Simulation summary

Ti2Co3NiSi4 (#21) was studied in r2SCAN, where its ρ_calc equals 5.854 g cm⁻³, its mean nearest-neighbor separation equals 2.316 Å, its lattice parameter a equals 5.098 Å, its cell length b equals 9.686 Å, its unit-cell parameter c equals 5.096 Å and its ⟨d⟩ from the Ti site to its 16 NNs equals 2.905 Å.
Ca5Bi2O2 (P4/mmm) was studied in r2SCAN, where its ρ_calc equals 4.959 g cm⁻³, its mean nearest-neighbor separation equals 2.563 Å, its lattice parameter a equals 4.784 Å, its unit-cell parameter c equals 9.515 Å and its ⟨d⟩ from the Ca site to its 2 NNs equals 2.390 Å.
Within PBEsol, Zn2AlPN4 (#82) is found to have a ρ_calc of 4.908 g cm⁻³, a mean nearest-neighbor separation of 1.780 Å, a lattice parameter a of 4.429 Å, a unit-cell parameter c of 8.443 Å and a ⟨d⟩ from the Al site to its 4 NNs of 1.875 Å.
PdPt3Si4 (P-1) was studied in r2SCAN, where its ρ_calc equals 11.13 g cm⁻³, its mean nearest-neighbor separation equals 2.421 Å, its lattice parameter a equals 6.644 Å, its cell length b equals 6.652 Å and its unit-cell parameter c equals 6.965 Å.
Within r2SCAN, Ga5Sn3 (#123) is found to have a ρ_calc of 6.813 g cm⁻³, a mean nearest-neighbor separation of 2.979 Å and a ⟨d⟩ from the Ga site to its 12 NNs of 3.109 Å.
Ta4MoFe3 (#139) was studied in PBEsol, where its ρ_calc equals 14.15 g cm⁻³, its mean nearest-neighbor separation equals 2.652 Å, its lattice parameter a equals 4.344 Å, its unit-cell parameter c equals 24.56 Å and its ⟨d⟩ from the Mo site to its 8 NNs equals 2.680 Å.
Within r2SCAN, Fe3Pd4Si (#139) (remark: not the ground state) is found to have a ρ_calc of 9.420 g cm⁻³, a mean nearest-neighbor separation of 2.650 Å, a lattice parameter a of 3.858 Å, a unit-cell parameter c of 14.71 Å and a ⟨d⟩ from the Pd site to its 12 NNs of 2.687 Å.
Mg4Pd3Cu (Cmmm) was studied in r2SCAN, where its ρ_calc equals 6.378 g cm⁻³, its mean nearest-neighbor separation equals 2.724 Å, its lattice parameter a equals 6.242 Å, its cell length b equals 12.56 Å and its unit-cell parameter c equals 6.374 Å.
MnGa2Al6 (P-62c) was studied in r2SCAN, where its ρ_calc equals 4.320 g cm⁻³, its mean nearest-neighbor separation equals 2.559 Å, its lattice parameter a equals 7.091 Å and its unit-cell parameter c equals 6.291 Å.
Au5Co (Cmmm) (spins alternating (010) planes) was studied in PBEsol, where its ρ_calc equals 17.97 g cm⁻³ and its mean nearest-neighbor separation equals 2.786 Å.
BaNiGe3 (#107) was studied in r2SCAN, where its ρ_calc equals 6.793 g cm⁻³, its mean nearest-neighbor separation equals 2.623 Å, its lattice parameter a equals 4.471 Å, its unit-cell parameter c equals 10.12 Å and its Ge-site bond distance averaged over the first neighbor shell equals 2.451 Å.
Be5STe4 (Imm2) was studied in PBEsol, where its ρ_calc equals 4.793 g cm⁻³, its mean nearest-neighbor separation equals 2.298 Å, its lattice parameter a equals 3.869 Å, its cell length b equals 19.35 Å, its unit-cell parameter c equals 5.436 Å and its ⟨d⟩ from the Be site to its 4 NNs equals 2.369 Å.
Within PBEsol, BaSr4Y4 (I4/mmm) is found to have a ρ_calc of 3.926 g cm⁻³, a mean nearest-neighbor separation of 3.743 Å, a lattice parameter a of 11.49 Å, a unit-cell parameter c of 5.403 Å and a ⟨d⟩ from the Y site to its 12 NNs of 3.810 Å.
Within r2SCAN, SnGaH5 (Immm) is found to have a ρ_calc of 3.875 g cm⁻³, a mean nearest-neighbor separation of 1.811 Å, a lattice parameter a of 3.579 Å, a cell length b of 6.184 Å, a unit-cell parameter c of 7.492 Å and a H-site bond distance averaged over the first neighbor shell of 1.787 Å.
Within r2SCAN, HfZr4In (#65) is found to have a ρ_calc of 8.063 g cm⁻³, a mean nearest-neighbor separation of 3.136 Å, a lattice parameter a of 4.458 Å, a cell length b of 13.78 Å, a unit-cell parameter c of 4.412 Å and a ⟨d⟩ from the Hf site to its 12 NNs of 3.163 Å.
Within r2SCAN, ZrTiV3Co (R3m) is found to have a ρ_calc of 6.509 g cm⁻³, a mean nearest-neighbor separation of 2.635 Å, a lattice parameter a of 5.049 Å, a unit-cell parameter c of 12.16 Å and a ⟨d⟩ from the Co site to its 6 NNs of 2.497 Å.
CoFe4Ni3 (#5) was studied in r2SCAN, where its ρ_calc equals 8.412 g cm⁻³, its mean nearest-neighbor separation equals 2.432 Å, its lattice parameter a equals 4.936 Å, its cell length b equals 9.905 Å, its unit-cell parameter c equals 4.414 Å and its angle between the a and c axes of the conventional cell equals 123.0 deg.
La2MnRu3As4 (#115) was studied in r2SCAN, where its ρ_calc equals 8.225 g cm⁻³, its mean nearest-neighbor separation equals 2.637 Å, its lattice parameter a equals 4.330 Å, its unit-cell parameter c equals 10.07 Å and its Ru-site bond distance averaged over the first neighbor shell equals 2.493 Å.
Measurements on UO3 (Pm-3m) find a density of 6.7 g/cm³ (δ, cubic) and a = 4.146 Å (δ). Within HSE06, ReO3-type UO3 is found to have a ρ_calc of 6.852 g cm⁻³, a mean nearest-neighbor separation of 2.054 Å, a lattice parameter a of 4.108 Å and a shortest U nearest-neighbor distance of 2.054 Å.
Ag8Ge (#139) was studied in r2SCAN, where its ρ_calc equals 9.971 g cm⁻³, its mean nearest-neighbor separation equals 2.901 Å, its lattice parameter a equals 8.716 Å, its unit-cell parameter c equals 4.102 Å and its ⟨d⟩ from the Ge site to its 12 NNs equals 2.902 Å.
Pt5AlGe (#123) was studied in r2SCAN, where its ρ_calc equals 16.41 g cm⁻³, its mean nearest-neighbor separation equals 2.593 Å, its lattice parameter a equals 3.929 Å, its unit-cell parameter c equals 7.049 Å and its ⟨d⟩ from the Al site to its 12 NNs equals 2.763 Å.
In the lab, LaSn3 (Pm-3m) shows a = 4.782 Å (ordered Cu3Au type). L12 LaSn3 (#221) was studied in PBEsol, where its ρ_calc equals 7.758 g cm⁻³, its mean nearest-neighbor separation equals 3.346 Å, its lattice parameter a equals 4.732 Å and its ⟨d⟩ from the La site to its 12 NNs equals 3.346 Å.
Within PBEsol, Au4Sn2BiSb (#22) is found to have a ρ_calc of 12.15 g cm⁻³ and a mean nearest-neighbor separation of 2.805 Å.
Within PBEsol, LiHTe (Pmc21) is found to have a ρ_calc of 3.362 g cm⁻³, a mean nearest-neighbor separation of 2.054 Å, a lattice parameter a of 6.772 Å, a cell length b of 4.447 Å, a unit-cell parameter c of 8.892 Å and a Te-site bond distance averaged over the first neighbor shell of 1.684 Å.
Within r2SCAN, HfSb (#225) is found to have a ρ_calc of 10.29 g cm⁻³, a mean nearest-neighbor separation of 2.893 Å, a lattice parameter a of 5.787 Å and a shortest Hf nearest-neighbor distance of 2.893 Å.
Within r2SCAN, W2Cu (#194) is found to have a ρ_calc of 16.51 g cm⁻³, a mean nearest-neighbor separation of 2.556 Å, a lattice parameter a of 4.357 Å, a unit-cell parameter c of 5.275 Å and a W-site bond distance averaged over the first neighbor shell of 2.869 Å.
Sc2Bi2Sb2S9 (#8) was studied in r²SCAN+D3(BJ), where its ρ_calc equals 4.801 g cm⁻³, its mean nearest-neighbor separation equals 2.591 Å, its lattice parameter a equals 18.76 Å, its cell length b equals 3.821 Å, its unit-cell parameter c equals 13.01 Å and its angle between the a and c axes of the conventional cell equals 129.5 deg.
Within r2SCAN, Ca2In (Cmcm) (at 3 GPa) is found to have a ρ_calc of 3.688 g cm⁻³, a mean nearest-neighbor separation of 3.227 Å, a shortest bond length from In to its first coordination sphere of 3.137 Å and a maximum distance from In to its first-shell neighbors of 3.867 Å.
HfSnPtSe6 (#156) was studied in r²SCAN+D3(BJ), where its ρ_calc equals 7.346 g cm⁻³, its mean nearest-neighbor separation equals 2.626 Å, its lattice parameter a equals 3.757 Å, its unit-cell parameter c equals 17.87 Å and its ⟨d⟩ from the Se site to its 3 NNs equals 2.626 Å.
Within PBEsol, MnNi3 (#139) is found to have a ρ_calc of 8.924 g cm⁻³, a mean nearest-neighbor separation of 2.470 Å, a lattice parameter a of 3.501 Å, a unit-cell parameter c of 14.03 Å and a ⟨d⟩ from the Ni site to its 12 NNs of 2.477 Å.
Na3Tl3Ga2N6 (P-6) was studied in r2SCAN, where its ρ_calc equals 6.874 g cm⁻³, its mean nearest-neighbor separation equals 2.058 Å, its lattice parameter a equals 7.336 Å, its unit-cell parameter c equals 4.694 Å and its ⟨d⟩ from the Tl site to its 4 NNs equals 2.348 Å.
Ba2MnSeO6 (#123) was studied in r2SCAN (remark: not the ground state), where its ρ_calc equals 6.562 g cm⁻³, its mean nearest-neighbor separation equals 2.149 Å, its lattice parameter a equals 4.011 Å, its unit-cell parameter c equals 7.934 Å and its ⟨d⟩ from the Se site to its 6 NNs equals 2.000 Å.